Simulation summary

DFT (r2SCAN) predicts that Al5O3(PO4)3 (space group C2) has a bulk elastic modulus of 51 GPa.
DEVSIM, from AMSET on HSE06's bands gives trigonal PbGe2O6 (space group P321, trigonal) (carriers: electrons, level: amset-hse06, length: 40, thickness: 5, oxide: 1.5, gates: 1, supply: 1, off: -10) a NMOS drive current of 896 μA/μm.
DFT (r2SCAN) predicts that the (112) surface of CuAg2Ge2Si3P6 (space group I-42m) (remark: may be polar) has a surface energy γ of 0.98 J/m^2.
r2SCAN+rVV10 predicts that orthorhombic BaGeO2 (space group Pnma, orthorhombic) has a calculated energy gap of 0.72 eV.
DFT (r2SCAN) gives Ti5N6 (space group C2/m) a magnetic moment per atom of 0.00 Bohr magnetons per atom.
r2SCAN+U gives monoclinic MnTlRb6O6 (space group P21, monoclinic) (remark: the magnetic order is undecided) a maximum magnetic moment on an individual atom of 3.14 μB, a magnetization of 0.00 T and an energy by which FM order is favored over the best competing order of -0.2 meV per magnetic atom.
DFT (r2SCAN) gives an orthorhombic BeGeP2(001) slab (space group Pmma, orthorhombic) a workfunction of 4.77 eV.
r2SCAN with the coupling to phonons predicts that orthorhombic Ni2Er2Si3 (space group Cmcm, orthorhombic) has an electronic specific heat coefficient γ calculated with r2SCAN of 10.83 mJ/(mol K²).
r2SCAN, of the electrons alone, at long wavelengths predicts that rhombohedral Al5La9S21 (space group R3, rhombohedral) has a Δn of 0.044 and a refraction index of 2.464.
an optimally tuned hybrid gives rhombohedral BeLiP (space group R3m, rhombohedral) a calculated energy gap of 2.05 eV.
Boltzmann equation in the hybrid HSE06 predicts that monoclinic Ca2VO6 (space group P21/c, monoclinic) (temperature: 300) has a mode-averaged relative phonon linewidth ⟨Γ/ω⟩ (HSE06 + BTE, 300 K) of 24.25 %.
DFT (r2SCAN) gives Co4Be17Al3 (space group P-43m) a magnetic moment per atom of 0.00 Bohr magnetons per atom.